Al1 Ga2 P4 Sc1 (I212121); PBEsol; energy of mixing from GaAlP2 and GaScP2 in the P-4m2 structure 26.80 meV/atom